Simulation summary

The (100) surface of SrZnIn2Sn in I4mm (7.1 Å film) was studied in DFT (r2SCAN), where its surface energy per unit area equals 0.58 J/m². Within DFT-PBEsol, Cu<sub>8</sub>Co(001) in No. 139 (3.6 Å film) is found to have a surface energy per unit area of 1.93 J/m².